Compound & Space group & Case & Functional & Remark & Result \\
\hline
ordered Sn$_{0.2}$Si$_{0.8}$C & R3m, rhombohedral & +1.5% uniaxial strain parallel to [11$\bar{2}$0] & DFT (LDA) & - & hole mass (harmonic mean over directions) 0.611 m_e; energy relative to the unstrained cell 3.196 meV/atom; uniaxial stress, positive in tension 6.104 GPa \\
GaZnPS & R3m, rhombohedral & biaxial ε$_{∥}$ = -1%, (0001) plane & SevenNet-l3i5 (machine-learned potential) & - & volume 20 Å³/atom \\
AlB2N3 & Cm & - & DFT (LDA) & - & volume 9 Å³/atom \\
InGaSb2 & P3m1 & -1.2% uniaxial strain along [11-20] & DFT (LDA) & - & volume 31 Å³/atom \\
AlGaAg$_{2}$S$_{4}$ & Fmm2, orthorhombic & - & r²SCAN+rVV10 & - & energy relative to the I-4 order 34.46 meV/atom \\
Mg$_{5}$CdTe$_{6}$ & C2, monoclinic & +1% uniaxial strain parallel to [010] & DFT (LDA) & - & lattice constant a 7.184 Å; lattice constant b 4.247 Å; lattice constant c 20.34 Å; density 5.354 g/cm³; mean distance to the nearest neighbour 2.863 Å; shortest distance from Cd to its first shell of neighbours 2.796 Å \\
Cd$_{4}$PTe$_{2}$Br & Pmm2, orthorhombic & +1.6% uniaxial strain parallel to [100] & DFT (PBE) & - & volume 34 Å³/atom \\
SbNbC2 & - & sheet & rev-vdW-DF2 & - & mean in-plane Young's modulus of the sheet 125.1 N/m \\
Bi$_{2}$Sb$_{4}$Se$_{6}$Te$_{3}$ & - & 2D sheet, biaxially strained in plane by -1.2% & GLLB-SC & - & theoretical smallest direct gap 1.853 eV \\
ordered GeS$_{0.5}$Se$_{0.5}$ & R$\bar{3}$m, rhombohedral & - & DFT (PBEsol) & - & lattice constant a 3.856 Å; lattice constant c 18.86 Å; density 5.255 g/cm³; mean distance to the nearest neighbour 2.706 Å \\
VTi$_{2}$C$_{2}$Si & P6$_{3}$mc, hexagonal & - & PET-MAD-S 1.6 (machine-learned potential) & - & energy of formation -0.9 eV/atom \\
PdCoNi$_{2}$ & P$\bar{6}$m2, hexagonal & - & EAM (force field) & - & lowest optical phonon at the zone centre (negative if imaginary) 69.10 cm⁻¹ \\
Sr2Co2O5 & P4/mmm & spins ferromagnetic & DFT (r2SCAN) & - & net moment 0.6 μB/atom \\
Ti$_{2}$SrBaO$_{6}$ & P4mm, tetragonal & +3% (001) biaxial strain, out-of-plane dimension fixed & rigid-ion Morse (force field) & doubtful & energy relative to the unstrained cell 23.34 meV/atom; mean in-plane stress, positive in tension 9.208 GPa \\
Gd$_{2}$LiSi$_{3}$ & P6/mmm, hexagonal & - & PBE+U & - & theoretical gap between filled and empty bands at the mesh's k-points, which can be wider than the band gap (0 if under 0.1 eV) 0.00 eV \\
NiMo$_{5}$ & Cmmm, orthorhombic & at p = 7.5 GPa & SCAN & - & density of states within about 0.2 eV of the Fermi level 0.866 states/eV per atom \\